DFT results

According to PET-OMat-S (machine-learned potential), TaNi4Al5 (space group P4/mmm) has a B_0 of 158 GPa.
At the r2SCAN level, the (010) face of CoCu5Al4 (space group C2/m) (t_film = 4.0 Å) shows a work function of 4.62 eV.
According to LDA, the (010) surface of RbAgHgSe2 (space group C2/m) (4.4 Å film) has an electron affinity of 2.87 eV.
According to HISS, the (100) face of Cs2OsO2Cl4 (space group I4/mmm) (t_film = 14.4 Å) has an ionisation energy of 7.67 eV.